{"formula": "orthorhombic Mg2Pd5Al", "sg": "Pbam, No. 55", "case": "Cd atom occupying a Mg lattice site, 1/8 substitution", "xc": "DFT-r2SCAN", "lattice constant a [Å]": 5.455, "lattice constant b [Å]": 10.64, "lattice constant c [Å]": 4.137, "mean distance from the doped site to its 12 nearest neighbours [Å]": 2.826, "change in volume per atom [%]": 0.772}
{"formula": "orthorhombic Cd4ZnS4Se", "sg": "Imm2, No. 44", "case": "In atom occupying a Cd lattice site (site 4 of 4), 1/12 substitution", "xc": "DFT-r2SCAN", "lattice constant a [Å]": 4.120, "lattice constant b [Å]": 4.124, "lattice constant c [Å]": 29.50, "mean distance from the doped site to its 4 nearest neighbours [Å]": 2.554, "change in volume per atom [%]": 1.233}